monoclinic ordered Ga0.5Al0.5P0.25As0.75 in Cm, uniaxial ε_[100] = +2%, ε_⊥ = 0
functional: GFN1-xTB (tight binding)
ΔE vs. the undeformed cell: 3.161 meV atom⁻¹
uniaxial stress (+ tensile, − compressive): 2.182 GPa

orthorhombic YBiMn2O7 in Imma
functional: PBE+U
maximum spin magnetic moment on a single atom: 3.230 μ_B